DFT (PBEsol) gives a two-dimensional structure of NbS$_4$Sc (P2/m) (1 layer) a density of states within about 0.2 eV of the Fermi level of 0.109 states/eV per atom.